Computed values

monoclinic Ga4N2PAs in Pm by r2SCAN → average DOS within approximately ±0.4 eV of the Fermi level 0.077 states/eV per atom
L12 TiPt3 in Pm-3m, Be atom occupying a Pt lattice site (Be_Pt), 1 out of 24 by r2SCAN+SOC → average DOS within approximately ±0.4 eV of the Fermi level 0.817 states/eV per atom
rhombohedral MgY4AuZn2 in R-3m, neutral Y antisite on the Mg site (Y_Mg), 32-atom simulation cell by r2SCAN+SOC → average DOS within approximately ±0.4 eV of the Fermi level 0.744 states/eV per atom
Co4PtAl5 in P4/mmm by HSE06 → average DOS within approximately ±0.4 eV of the Fermi level 0.164 states/eV per atom
orthorhombic W3CoB3 in Cmcm, neutral Co-site vacancy (V_Co), 42-atom simulation cell by r2SCAN+rVV10 → average DOS within approximately ±0.4 eV of the Fermi level 0.359 states/eV per atom
trigonal Nb6FeSn2 in P31m, neutral Sn antisite on the Nb site (Sn_Nb) (14-fold site), 27-atom simulation cell by PBEsol → average DOS within approximately ±0.4 eV of the Fermi level 0.755 states/eV per atom
orthorhombic HfWMo2Si8 in Cmmm, neutral Si-site vacancy (V_Si) (next to 2 Hf, 1 Mo, 9 Si and 2 W), 24-atom simulation cell by PBEsol (remark: doubtful: a label or description may not fit the structure that was computed) → average DOS within approximately ±0.4 eV of the Fermi level 0.382 states/eV per atom
monoclinic AgSbSe3 in C2/m, neutral Sb-site vacancy (V_Sb), 30-atom simulation cell by LDA → average DOS within approximately ±0.4 eV of the Fermi level 0.479 states/eV per atom